{"formula": "wurtzite AlN", "sg": "P63mc", "case": "Ge on N's site, net spin 2 μB at charge +1 and 1 μB at charge 0", "xc": "DFT-r2SCAN", "remark": "such values missed their lab check", "emission width at 0 K (electron capture at charge +1) [eV]": 0.50, "emission width at 0 K (hole capture at charge 0) [eV]": 0.46}
{"formula": "wurtzite GaN", "case": "substitutional Ag on the Ga site, net spin 1 μB at charge -1 and 0 μB at charge -2, in a metastable form at charge -1", "xc": "DFT-HSE06", "remark": "such values missed their lab check", "emission width at 0 K (electron capture at charge -1) [eV]": 0.40}
{"formula": "m-ZrO2", "case": "substitutional Te on the O site, on the O site with 4 Zr neighbours at a mean 2.21 Å, net spin 1 μB at charge +3 and 0 μB at charge +2, in a metastable form at charge +2", "xc": "DFT-HSE06", "remark": "it has rearranged away from the named sites; one charge is never the lowest (negative U); such values missed their lab check", "emission width at 0 K (electron capture at charge +3) [eV]": 0.54}
{"formula": "bixbyite In2O3", "case": "In vacancy, on the In site with 6 O neighbours at a mean 2.19 Å, net spin 3 μB at charge +2 and 2 μB at charge +1", "xc": "HISS", "remark": "the same atoms are lower as another defect; the spin is unsure; such values missed their lab check", "emission width at 0 K (electron capture at charge +2) [eV]": 0.50}
{"formula": "β-Si3N4", "case": "substitutional Ge on the N site, on the N site with 3 Si neighbours at a mean 1.74 Å, net spin 0 μB at charge +3 and 1 μB at charge +2, in a metastable form at charge +2", "xc": "DFT-r2SCAN", "remark": "it has rearranged away from the named sites; one charge is never the lowest (negative U); such values missed their lab check", "emission width at 0 K (electron capture at charge +3) [eV]": 0.50}
{"formula": "α-Ge", "case": "substitutional Ta, net spin 1 μB at charge 0 and 2 μB at charge -1", "xc": "DFT-r2SCAN", "remark": "such values missed their lab check", "emission width at 0 K (electron capture at charge 0) [eV]": 0.05, "emission width at 0 K (hole capture at charge -1) [eV]": 0.05}
{"formula": "InGaZnO4", "sg": "P2/m", "case": "Os on Ga's site, with its cations ordered, net spin 2 μB at charge +1 and 3 μB at charge 0", "xc": "HISS", "remark": "a lower electronic state was found; such values missed their lab check", "emission width at 0 K (hole capture at charge 0) [eV]": 0.54}
{"formula": "beta-Ga2O3", "sg": "C2/m", "case": "As on O's site, on the O site with 3 Ga neighbours at a mean 1.91 Å, net spin 1 μB at charge +2 and 0 μB at charge +1, in a metastable form at charge +1", "xc": "HISS", "remark": "one charge is never the lowest (negative U); such values missed their lab check", "emission width at 0 K (electron capture at charge +2) [eV]": 0.51}
{"formula": "monoclinic HfO2", "case": "interstitial H paired with substitutional C on the O site, on the O site with 4 Hf neighbours at a mean 2.20 Å, net spin 1 μB at charge 0 and 0 μB at charge -1, in a metastable form at charge 0", "xc": "DD-r²SCAN", "remark": "one charge is never the lowest (negative U); such values missed their lab check", "emission width at 0 K (electron capture at charge 0) [eV]": 0.53}
{"formula": "diamond cubic Si", "sg": "Fd-3m", "case": "Sn on Si's site next to interstitial Si, net spin 0 μB at charge +2 and 1 μB at charge +1", "xc": "DD-r²SCAN", "remark": "one charge is never the lowest (negative U); such values missed their lab check", "emission width at 0 K (hole capture at charge +1) [eV]": 0.20}
{"formula": "4H-SiC", "case": "interstitial Ag, net spin 1 μB at charge 0 and 0 μB at charge -1, in a metastable form at charge 0", "xc": "DD-r²SCAN", "remark": "one charge is never the lowest (negative U); such values missed their lab check", "emission width at 0 K (electron capture at charge 0) [eV]": 0.38, "emission width at 0 K (hole capture at charge -1) [eV]": 0.42}
{"formula": "C", "sg": "Fd-3m", "case": "substitutional Ni, net spin 0 μB at charge +2 and 1 μB at charge +1", "xc": "DD-r²SCAN", "remark": "such values missed their lab check", "emission width at 0 K (electron capture at charge +2) [eV]": 0.23}
{"formula": "alpha-Al2O3", "sg": "R-3c", "case": "vacancy of Al, net spin 1 μB at charge -2 and 0 μB at charge -3", "xc": "DFT-HSE06", "remark": "such values missed their lab check", "emission width at 0 K (electron capture at charge -2) [eV]": 0.81}
{"formula": "zinc-blende SiGe", "sg": "F-43m", "case": "Co on Si's site, an ordered alloy, net spin 2 μB at charge -1 and 3 μB at charge -2", "xc": "DD-r²SCAN", "remark": "such values missed their lab check", "emission width at 0 K (electron capture at charge -1) [eV]": 0.08, "emission width at 0 K (hole capture at charge -2) [eV]": 0.07}
{"formula": "zinc-blende InP", "case": "substitutional Ir on the In site, net spin 1 μB at charge +1 and 2 μB at charge 0", "xc": "HISS", "remark": "the spin is unsure; such values missed their lab check", "emission width at 0 K (electron capture at charge +1) [eV]": 0.15, "emission width at 0 K (hole capture at charge 0) [eV]": 0.15}